* a 3-atom Rh cluster on bare hexagonal La2O3(0001), lowest flat-lying form: r2SCAN+rVV10 shortest Rh-Rh distance within the cluster 2.45 Å, shortest distance to a surface O atom 2.05 Å, net Bader charge on the cluster -0.08 e, net Hirshfeld spin moment on the cluster 4.7 μB, adhesion energy against the free cluster frozen in this shape (positive if bound) 4.28 eV
* 6-atom Rh cluster on CH3-covered Si(111) with full coverage of one CH3 on each top-layer Si atom, energetically best arrangement flat on the substrate: r2SCAN+rVV10 (remark: an atom lies within the surface; the lowest form lies wholly beneath the top layer; the flat form isn't level) shortest Rh-Rh distance within the cluster 2.76 Å, shortest distance to a surface Si atom 2.30 Å, net Hirshfeld spin moment on the cluster 0.0 μB, adhesion energy against the free cluster frozen in this shape (positive if bound) 24.59 eV